DFT results

r²SCAN+rVV10 predicts that CoMoTe4 (space group R3m) has a bulk modulus of 48 GPa.

r²SCAN gives distorted-rutile niobium dioxide (space group I4_1/a) a density of 5.88 g/cm³, an energy above competing phases of -20 meV/atom and a cohesive energy of 6.83 eV/atom. Experiment gives it a density of 5.9 g/cm³ (tetragonal, theoretical density) and a cohesive energy of 6.9272 eV per atom (tetragonal, 0 K).

isotropic Eliashberg theory in r²SCAN gives ScZrN2 (space group P4/mmm) a superconducting temperature by isotropic Eliashberg theory of 3.7 K.

HSE06 with spin-orbit coupling where it matters, at 300 K predicts that beryllium phosphide (Be3P2) (space group Cmmm) (carriers: holes) has a density-of-states mass of the holes in HSE06 of 0.67 mₑ.

r²SCAN+U gives MnPt3O4 (space group Pm-3n) a bulk modulus of 217 GPa.

r²SCAN+rVV10 predicts that RhIrSe3 (space group R-3) has a density of 9.37 g/cm³, an energy above competing phases of 30 meV/atom and a cohesive energy of 4.72 eV/atom.

r²SCAN predicts that CuSiTe2 (space group P3m1) has a formation energy of 0.07 eV/atom.

r²SCAN+rVV10 predicts that CdTiSnSe4Br2 (space group P3m1) has a formation energy of -0.89 eV/atom.